Simulation summary

## NaIr3B (P6/mmm)
PBEsol results
formation energy from the elements: 0.08 eV per atom

## B11 TiAg, ε_[110] = +2.4%, uniaxial
EAM (force field) results
min. optical phonon freq. at Γ (imag. as negative): 79.05 cm⁻¹

## Nb2WZn (P4/mmm)
PET-OMat-S (machine-learned potential) results
bulk modulus: 172 GPa

## MgScPt2Ga2 (P-3m1)
SCAN+rVV10 results
density of states within about 0.2 eV of the Fermi energy: 0.396 states/eV per atom